DFT results

When a neutral vacant gold site (9-fold site) in SrAu$_6$Ga$_2$ (No. 12) (36-atom cell, from the pure elements) is calculated with DFT (PBEsol), the E$_f$ is 0.66 eV.
When YSc$_2$ZrSb$_2$ (No. 107) is calculated with SCAN, the average DOS within approximately ±0.4 eV of the Fermi level is 0.951 states/eV per atom.